Calculated properties

- LaAu<sub>2</sub>InO<sub>4</sub> (P-3m1, No. 164): PBEsol E<sub>form</sub> -1.50 eV/atom